DFT results

Calculations on vacancy-mediated migration of K in Rh in No. 225 (substitutional on the Rh site, paired with V_Rh) with PBEsol on r2SCAN geometries (remark: not checked against measurements) yield an activation energy for migration in three dimensions of 2.12 eV, a peak energy of the highest impurity–vacancy exchange step, measured from the most strongly bound impurity–vacancy pair of 0.01 eV and a solute–vacancy binding enthalpy at 0 K (positive when the pair is bound) of 0.94 eV.

Calculations on one Ne atom in Ta2O5 (amorphous) (at one cell's bottleneck, in a ring of 5 Ta and 5 O atoms, centred 1.49 Å from the nearest atom of the undisturbed glass, closest contact Ne to O 2.24 Å, at the transition state) with r2SCAN+rVV10 (remark: a learned potential made the glass; bonds of the glass change; the barrier is only a lower bound for its path; the top is approximate, as no saddle converged) yield a net Bader charge of the neon atom of -0.04 e, a max. atomic displ. (host atoms) of 0.91 Å and a glass strain energy of 0.88 eV.

With PBEsol, we obtain for randomly distributed substitutional F on Ru sites in RuAl in No. 221 (Ru-site fraction 12%, overall site fraction 6.1/100) (remark: many defects may have changed form on relaxing; not fully relaxed) a g(EF), electronic density of states per atom at the Fermi level of 0.72 states/(eV atom).

Calculations on bromine trapped by the aluminum vacancy in TiAlN2 in No. 141 with r2SCAN+rVV10 on rescaled r2SCAN geometries (remark: not checked against measurements; the small cell strains the interstitial, raising its energy; the lone vacancy reconstructs, with one Ti atom moved from its own site to a site of Al) yield a common logarithm of the vacancy content per matrix atom that puts half of the Br in Br–vacancy complexes at 100 °C of -30.8, a common logarithm of the vacancy content per matrix atom that puts half of the Br in Br–vacancy complexes at 400 °C of -17.0 and a common logarithm of the vacancy content per matrix atom that puts half of the Br in Br–vacancy complexes at 800 °C of -10.6.